Formula & Space group & Functional & Remark & Result \\
\hline
P6/mmm YbSi2(11-20) on P63/mmc Ru(10-10), fit 2 & - & r2SCAN+rVV10 & - & work of separation (WoS) 3.93 J m-2; shortest interatomic distance across the interface 2.37 angstrom; junction contact potential -0.853 eV \\
cubic MgSe$_{2}$(110)/hexagonal MoTe$_{2}$(0001) heterojunction, fit 2 & - & r2SCAN+rVV10 with HSE06 band edges & - & E$_{v}$(MgSe$_{2}$) - E$_{v}$(MoTe$_{2}$) -0.642 eV; E$_{c}$(MgSe$_{2}$) - E$_{c}$(MoTe$_{2}$) 0.815 eV \\
AgTi/a-HfO$_{2}$ interface & - & r2SCAN & a learned potential made the glass & metal work function after separation from the dielectric 3.63 eV; work of separation W$_{sep}$ without relaxation 2.19 J m-2 \\
MnFeGa(113) surface & #62 & r2SCAN & - & E$_{surf}$ 1.8 J m-2 \\
cubic TiN(100) on an orthorhombic perovskite KNbO$_{3}$(010) substrate & - & r2SCAN+rVV10 with HSE06 band edges & this method failed a lab check: a barrier's change between two metals on one substrate & electron Schottky barrier -0.231 eV; hole Schottky barrier 3.52 eV \\
TiSi/a-Al$_{2}$O$_{3}$ interface & - & r2SCAN & a learned potential made the glass & metal work function after separation from the dielectric 3.78 eV; work of separation W$_{sep}$ without relaxation 1.76 J m-2 \\
cubic BaZrO$_{3}$(110)/high-temperature BaSiO$_{3}$(001) heterojunction & - & r2SCAN+rVV10 with HSE06 band edges & - & E$_{v}$(BaZrO$_{3}$) - E$_{v}$(BaSiO$_{3}$) 0.707 eV; E$_{c}$(BaZrO$_{3}$) - E$_{c}$(BaSiO$_{3}$) -1.07 eV \\
tetragonal Ga$_{2}$Te$_{5}$(100) covered by α-Ta(110) & - & r2SCAN+rVV10 & this method failed a lab check: work of separation & work of separation (WoS) 2.44 J m-2 \\
rhombohedral MoS$_{2}$(0001) covered by C49 HfGe$_{2}$(010) & - & r2SCAN+rVV10 & this method failed a lab check: work of separation & work of separation (WoS) 1.16 J m-2 \\
cubic CaTe(100) covered by CrB-type NiB(010) & - & r2SCAN+rVV10 & - & shortest interatomic distance across the interface 2.71 angstrom; interface dipole (ID) 1.76 eV \\
cubic BaS(100)/cubic MgS(100) heterojunction & - & r2SCAN+rVV10 with HSE06 band edges & - & E$_{v}$(BaS) - E$_{v}$(MgS) 0.135 eV; E$_{c}$(BaS) - E$_{c}$(MgS) -0.634 eV \\
ζ-Fe2N-type W$_{2}$C(010) on a tetragonal KAgO(110) substrate & - & r2SCAN+rVV10 with HSE06 band edges & this method failed a lab check: a barrier's change between two metals on one substrate & electron Schottky barrier 1.26 eV; hole Schottky barrier 1.69 eV \\
C2/m NbSb2(10-1) on I4/mcm W5Si3(110) & - & r2SCAN+rVV10 & - & work of separation (WoS) 2.09 J m-2; shortest interatomic distance across the interface 2.56 angstrom; junction contact potential 0.159 eV \\
kesterite-type Cu$_{2}$ZnSnS$_{4}$(001) covered by NaCl-type NdN(100), fit 2 & - & r2SCAN+rVV10 & - & work of separation (WoS) 1.63 J m-2; shortest interatomic distance across the interface 1.93 angstrom \\
P42/mnm RuO2(101) on Pmc21 InGaN2(110) [wurtzite (10-10)] & - & r2SCAN+rVV10 & - & shortest interatomic distance across the interface 1.92 angstrom; interface dipole (ID) 0.294 eV \\
I41/amd Mo2N(101) on Pnna BiTaO4(010) & - & r2SCAN+rVV10 & this method failed a lab check: work of separation & work of separation (WoS) 2.39 J m-2 \\
cubic PbS(110) covered by ε-Ni$_{3}$N(10$\bar{1}$1) & - & r2SCAN+rVV10 & this method failed a lab check: work of separation & work of separation (WoS) 2.19 J m-2 \\
P4/mmm SrNb4O6(001) on P63/mmc CaIn2P2(10-10) & - & r2SCAN+rVV10 & this method failed a lab check: work of separation & work of separation (WoS) 0.789 J m-2 \\
tetragonal Ir$_{3}$Si(101) on an orthorhombic perovskite YScO$_{3}$(110) substrate & - & r2SCAN+rVV10 with HSE06 band edges & this method failed a lab check: a barrier's change between two metals on one substrate & electron Schottky barrier 3.21 eV; hole Schottky barrier 3.09 eV \\
Im-3m Nb(100) on Pnma Sr3SiO(010) & - & r2SCAN+rVV10 & this method failed a lab check: work of separation & work of separation (WoS) 1.44 J m-2 \\
tetragonal Nd$_{2}$O$_{2}$Te(103) covered by face-centered cubic Ag(110) & - & r2SCAN+rVV10 & - & shortest interatomic distance across the interface 2.36 angstrom; interface dipole (ID) 1.24 eV \\
interface of ZnSe with Mg$_{0.5}$Zn$_{0.5}$Se on a (001) Zn$_{0.75}$Mg$_{0.25}$Se substrate & - & HSE06 with spin–orbit coupling & - & E$_{c}$(Mg0.5Zn0.5Se) - E$_{c}$(ZnSe) 0.205 eV; E$_{v}$(ZnSe) - E$_{v}$(Mg0.5Zn0.5Se) 0.427 eV; calculated energy gap of ZnSe 2.24 eV; calculated energy gap of Mg0.5Zn0.5Se 2.87 eV \\
cubic InP(100)/orthorhombic KAuO$_{2}$(010) heterojunction & - & r2SCAN+rVV10 with HSE06 band edges & - & E$_{v}$(InP) - E$_{v}$(KAuO$_{2}$) 1.80 eV; E$_{c}$(InP) - E$_{c}$(KAuO$_{2}$) 0.284 eV \\
interface of GaAs with In$_{0.3125}$Ga$_{0.6875}$As$_{0.8125}$P$_{0.1875}$ on a (001) GaAs substrate & - & HSE06 with spin–orbit coupling & - & E$_{c}$(In$_{0.3125}$Ga$_{0.6875}$As$_{0.8125}$P$_{0.1875}$) - E$_{c}$(GaAs) -0.175 eV; E$_{v}$(GaAs) - E$_{v}$(In$_{0.3125}$Ga$_{0.6875}$As$_{0.8125}$P$_{0.1875}$) -0.0375 eV; calculated energy gap of GaAs 1.30 eV; calculated energy gap of In$_{0.3125}$Ga$_{0.6875}$As$_{0.8125}$P$_{0.1875}$ 1.09 eV \\
antifluorite Rh$_{2}$P(110) covered by body-centered cubic Na(100), fit 3 & - & r2SCAN+rVV10 & - & work of separation (WoS) 1.59 J m-2; shortest interatomic distance across the interface 2.83 angstrom; junction contact potential -2.18 eV \\
cubic YZn(110) on a cubic HfO$_{2}$(110) substrate & - & r2SCAN+rVV10 with HSE06 band edges & this method failed a lab check: a barrier's change between two metals on one substrate & electron Schottky barrier 1.33 eV; hole Schottky barrier 4.10 eV \\
Fm-3m Au(111) on R-3c AlF3(10-11), fit 2 & - & r2SCAN+rVV10 & - & shortest interatomic distance across the interface 2.87 angstrom; interface dipole (ID) -0.255 eV \\
MgHgSe2 & Pmn21 & HSE06 with spin-orbit coupling where it matters, over all directions & - & electron effective mass m* 0.14 m0 \\
ScZr$_{2}$In & #123 & r2SCAN & - & maximum on-site magnetic moment 0.40 μ_B; magnetization 0.00 T; magnitude of the spin polarisation of the Fermi-level density of states 0.00 %; energy change from FM to the most stable non-FM ordering -10 meV per magnetic atom \\
hexagonal InN(11$\bar{2}$0) covered by cubic GaAs(110) & - & r2SCAN+rVV10 & - & work of separation (WoS) 1.12 J m-2; shortest interatomic distance across the interface 1.90 angstrom; interface dipole (ID) -0.0202 eV \\
NaCl-type HoS(100) covered by body-centered cubic Li(100) & - & r2SCAN+rVV10 & - & work of separation (WoS) 0.854 J m-2; shortest interatomic distance across the interface 2.34 angstrom; junction contact potential 0.652 eV \\
cubic CoO(100) covered by tetragonal Mo$_{3}$B$_{2}$(201) & - & r2SCAN+rVV10 & - & shortest interatomic distance across the interface 2.03 angstrom; interface dipole (ID) 1.05 eV \\